Simulation summary

PET-OMat-S (machine-learned potential) gives Ca3SbN in Pm-3m, #221 (uniaxial strain ∥ [110]: -1%) a min. optical phonon freq. at Γ (imag. as negative) of 103.6 cm⁻¹. PET-OMat-S (machine-learned potential) predicts that ordered Ge0.75Si0.25 in P3m1, #156 (ε_biax = +1.5% in the (0001) plane, all other strains zero) has a min. optical phonon freq. at Γ (imag. as negative) of 53.12 cm⁻¹. MACE-MPA-0+D3(BJ) (machine-learned potential) gives HfSnSi2O8 in P2 a min. optical phonon freq. at Γ (imag. as negative) of 107.8 cm⁻¹. SevenNet-0+D3(BJ) (machine-learned potential) gives NaMgHCl2 in P2/m, #10 a min. optical phonon freq. at Γ (imag. as negative) of 41.61 cm⁻¹. SevenNet-0 (machine-learned potential) predicts that RuCoNiAl6 in P3m1, #156 has a min. optical phonon freq. at Γ (imag. as negative) of 79.61 cm⁻¹. MACE-MPA-0 (machine-learned potential) predicts that Y2InGaO6 in P-6m2, #187 has a min. optical phonon freq. at Γ (imag. as negative) of 42.40 cm⁻¹. PBE gives ordered Si0.5Ge0.5 in R-3m, #166 (+1% (0001) biaxial strain) a min. optical phonon freq. at Γ (imag. as negative) of 84.93 cm⁻¹. PBE+D3(BJ) predicts that 1T-niobium disulfide in P-3m1, #164 has a min. optical phonon freq. at Γ (imag. as negative) of 232.1 cm⁻¹. PBEsol predicts that RhPt in R-3m, #166 (-1.6% (0001) biaxial strain) has a min. optical phonon freq. at Γ (imag. as negative) of 122.6 cm⁻¹. optB88-vdW predicts that CuZnO2 in P-4m2, #115 (remark: doubtful) has a min. optical phonon freq. at Γ (imag. as negative) of 97.36 cm⁻¹. PET-MAD-S 1.6 (machine-learned potential) predicts that ordered Ga0.25Al0.75As in Amm2, #38 has a min. optical phonon freq. at Γ (imag. as negative) of 66.39 cm⁻¹. PBEsol gives SnBe4SSe4 in Imm2, #44 a min. optical phonon freq. at Γ (imag. as negative) of -31.88 cm⁻¹.